DFT results

Cs2Zn3CrP4 (space group C222) was studied in DFT (PBE), where its ΔEf equals -0.38 eV/atom. Co2 Ni3 Si10 (space group I4/mmm) was studied in DFT (r2SCAN), where its ΔEf equals -0.41 eV/atom. Sc3InN4 (space group Cmmm) was studied in DFT (LDA), where its ΔEf equals -1.74 eV/atom. Within MACE-MPA-0 (machine-learned potential), ordered Sn0.5Si0.25Ge0.25S2 (space group Imm2) is found to have a ΔEf of -0.14 eV/atom.